DFT results

According to r²SCAN, Sr<sub>2</sub>ZnP<sub>2</sub> [I4/mmm] has a density of 3.39 g cm⁻³, a formation energy with respect to competing phases of 79 meV/atom and a cohesive energy E<sub>c</sub> of 3.40 eV atom⁻¹.

According to r2SCAN+rVV10, AgSbTe [Pnma] has a density of 6.07 g cm⁻³, a formation energy with respect to competing phases of 64 meV/atom and a cohesive energy E<sub>c</sub> of 2.84 eV atom⁻¹.

At the r²SCAN level, YAu3Ga2 [C2/m] shows a density of 11.99 g cm⁻³, a formation energy with respect to competing phases of 7 meV/atom, a cohesive energy E<sub>c</sub> of 3.92 eV atom⁻¹ and a density of states at the Fermi energy of 0.29 per eV per atom.

According to r2SCAN+U, Li<sub>3</sub>FeO<sub>3</sub> [Pnma] has a density of 2.98 g cm⁻³ and a formation energy with respect to competing phases of 34 meV/atom.